r²SCAN+rVV10 predicts that amorphous Ti49Ta31Al20 oxide (remark: a learned potential made the glass; this method failed its lab check; its conductivities tend to be low) has an Allen–Feldman κ at 600 K of 1.12 W/m-K.
r²SCAN+rVV10 gives Al-Si-Hf-O-N glass (cation ratio Al:Si:Hf = 52:35:13, N/(N+O) = 0.5) (remark: a learned potential made the glass; this method failed its lab check; its conductivities tend to be low) an Allen–Feldman κ at 100 K of 0.407 W/m-K, an Allen–Feldman κ at 150 K of 0.652 W/m-K, an Allen–Feldman κ at 200 K of 0.844 W/m-K, an Allen–Feldman κ at 250 K of 0.988 W/m-K, an Allen–Feldman κ at 400 K of 1.24 W/m-K and an Allen–Feldman κ at 500 K of 1.32 W/m-K.
r²SCAN+rVV10 predicts that TaBiHfTiOx glass (Ta:Bi:Hf:Ti = 47:19:18:16) (remark: a learned potential made the glass; this method failed its lab check; its conductivities tend to be low) has an Allen–Feldman κ at 600 K of 0.814 W/m-K.
r²SCAN+rVV10 gives amorphous Al62Si38 oxide (remark: a learned potential made the glass; this method failed its lab check; its conductivities tend to be low) an Allen–Feldman κ at 100 K of 0.478 W/m-K, an Allen–Feldman κ at 150 K of 0.715 W/m-K, an Allen–Feldman κ at 200 K of 0.890 W/m-K, an Allen–Feldman κ at 250 K of 1.02 W/m-K, an Allen–Feldman κ at 400 K of 1.24 W/m-K and an Allen–Feldman κ at 500 K of 1.31 W/m-K.
r²SCAN+rVV10 predicts that hafnium silicon titanium oxide glass (Si/(Hf+Si+Ti) = 0.3, Ti/(Hf+Si+Ti) = 0.06) (remark: a learned potential made the glass; this method failed its lab check; its conductivities tend to be low) has an Allen–Feldman κ at 600 K of 0.796 W/m-K.
r²SCAN+rVV10 gives TiScZrOx glass (Ti:Sc:Zr = 85:10:5) (remark: a learned potential made the glass; this method failed its lab check; its conductivities tend to be low) an Allen–Feldman κ at 600 K of 1.46 W/m-K.
r²SCAN+rVV10 gives ZrLaBaOx glass (Zr:La:Ba = 54:38:8) (remark: a learned potential made the glass; this method failed its lab check; its conductivities tend to be low) an Allen–Feldman κ at 100 K of 0.414 W/m-K, an Allen–Feldman κ at 150 K of 0.562 W/m-K, an Allen–Feldman κ at 200 K of 0.663 W/m-K, an Allen–Feldman κ at 250 K of 0.731 W/m-K, an Allen–Feldman κ at 400 K of 0.833 W/m-K and an Allen–Feldman κ at 500 K of 0.862 W/m-K.
r²SCAN+rVV10 gives AlTiOx glass (Al:Ti = 78:22) (remark: a learned potential made the glass; this method failed its lab check; its conductivities tend to be low) an Allen–Feldman κ at 100 K of 0.547 W/m-K, an Allen–Feldman κ at 150 K of 0.863 W/m-K, an Allen–Feldman κ at 200 K of 1.11 W/m-K, an Allen–Feldman κ at 250 K of 1.29 W/m-K, an Allen–Feldman κ at 400 K of 1.59 W/m-K and an Allen–Feldman κ at 500 K of 1.69 W/m-K.
r²SCAN+rVV10 gives tantalum niobium oxide glass (Ta0.92Nb0.08O2.5) (remark: a learned potential made the glass; this method failed its lab check; its conductivities tend to be low) an Allen–Feldman κ at 100 K of 0.353 W/m-K, an Allen–Feldman κ at 150 K of 0.468 W/m-K, an Allen–Feldman κ at 200 K of 0.548 W/m-K, an Allen–Feldman κ at 250 K of 0.607 W/m-K, an Allen–Feldman κ at 400 K of 0.709 W/m-K and an Allen–Feldman κ at 500 K of 0.744 W/m-K.
r²SCAN+rVV10 predicts that zinc tin indium oxide glass (Zn0.6Sn0.23In0.17O1.315) (remark: a learned potential made the glass; this method failed its lab check; its conductivities tend to be low) has an Allen–Feldman κ at 100 K of 0.472 W/m-K, an Allen–Feldman κ at 150 K of 0.610 W/m-K, an Allen–Feldman κ at 200 K of 0.703 W/m-K, an Allen–Feldman κ at 250 K of 0.766 W/m-K, an Allen–Feldman κ at 400 K of 0.860 W/m-K and an Allen–Feldman κ at 500 K of 0.888 W/m-K.
r²SCAN+rVV10 predicts that SiBN glass (atomic ratio Si:B:N = 32:45:23, ρ = 2.459 g/cm³) (remark: a learned potential made the glass; the alloy has partly unmixed; this method failed its lab check; its conductivities tend to be low) has an Allen–Feldman κ at 600 K of 1.19 W/m-K.
r²SCAN+rVV10 predicts that TaHfSiOx glass (Ta:Hf:Si = 78:17:5) (remark: a learned potential made the glass; this method failed its lab check; its conductivities tend to be low) has an Allen–Feldman κ at 100 K of 0.354 W/m-K, an Allen–Feldman κ at 150 K of 0.479 W/m-K, an Allen–Feldman κ at 200 K of 0.572 W/m-K, an Allen–Feldman κ at 250 K of 0.641 W/m-K, an Allen–Feldman κ at 400 K of 0.762 W/m-K and an Allen–Feldman κ at 500 K of 0.803 W/m-K.
r²SCAN+rVV10 gives amorphous Zr90La10 oxide (remark: a learned potential made the glass; this method failed its lab check; its conductivities tend to be low) an Allen–Feldman κ at 600 K of 1.17 W/m-K.
r²SCAN+rVV10 gives amorphous Hf47Ti29Lu24 oxide (remark: a learned potential made the glass; this method failed its lab check; its conductivities tend to be low) an Allen–Feldman κ at 600 K of 0.988 W/m-K.
r²SCAN+rVV10 gives amorphous Ge48Te52 (remark: a learned potential made the glass; this method failed its lab check; its conductivities tend to be low) an Allen–Feldman κ at 100 K of 0.163 W/m-K, an Allen–Feldman κ at 150 K of 0.171 W/m-K, an Allen–Feldman κ at 200 K of 0.174 W/m-K, an Allen–Feldman κ at 250 K of 0.176 W/m-K, an Allen–Feldman κ at 400 K of 0.177 W/m-K and an Allen–Feldman κ at 500 K of 0.178 W/m-K.
r²SCAN+rVV10 predicts that amorphous Ge16As9Si7Se68 (remark: a learned potential made the glass; this method failed its lab check; its conductivities tend to be low) has an Allen–Feldman κ at 100 K of 0.121 W/m-K, an Allen–Feldman κ at 150 K of 0.129 W/m-K, an Allen–Feldman κ at 200 K of 0.133 W/m-K, an Allen–Feldman κ at 250 K of 0.134 W/m-K, an Allen–Feldman κ at 400 K of 0.137 W/m-K and an Allen–Feldman κ at 500 K of 0.137 W/m-K.